Calculated properties

YCaSeS (space group R3m); hybrid DFT (HSE06); density of states within about 0.4 eV of the Fermi level: 0.305 states/eV per atom
PtAlO4 (space group I41md), neutral Pt-on-Al antisite, 24-atom cell, from the pure elements; DFT (r2SCAN) (remark: doubtful); formation energy: 6.3 eV
rutile SnO2, As-for-O substitution, 1 out of 16; hybrid DFT (HSE06); lattice constant a: 4.880 Å; lattice constant c: 3.244 Å; mean distance from the doped site to its 3 nearest neighbours: 2.437 Å; change in volume per atom: 7.084 %
ZnIr3V2 (space group P4/mmm), (110) facet, 7.9 Å thick; PET-OMat-S (machine-learned potential); surface energy: 2.5 J/m2
SnGa3Au4Ca2 (space group C222), Cu-for-Au substitution (site 3 of 3), 1 out of 12; r2SCAN+SOC (remark: doubtful: it includes the strain energy of another functional's geometry); substitution energy: 0.7 eV
CrZrB (space group P4/nmm), (001) facet, 6.7 Å thick; hybrid DFT (HSE06); work function: 3.6 eV
SnCd2Se4 (space group I-4); DD-RSH-CAM; calculated widest gap near the Fermi level: 2.056 eV; calculated gap between filled and empty levels: 2.056 eV
NbAlMg4O8 (space group F-43m), neutral missing Nb atom, 56 atoms per supercell; DFT (r2SCAN); net spin moment of the cell: 5 μB; largest spin moment on one atom: 0.808 μB
Sn4NiIr (space group P4/mmm); DFT (PBEsol); lowest optical phonon at the zone centre (negative if imaginary): 81.25 cm⁻¹
Ti6GeSi2 (space group P-62m), (10-10) surface, 17.8 Å film; hybrid DFT (HSE06); work function: 3.9 eV
Hf2ZrCN2 (space group Immm), (001) surface, 9.7 Å film; optPBE-vdW (remark: doubtful: it includes the strain energy of another functional's geometry); surface energy: 2.9 J/m2
IrLi4O4 (space group I4/m); DFT (PBEsol) (remark: not the ground state); volume: 10 Å³/atom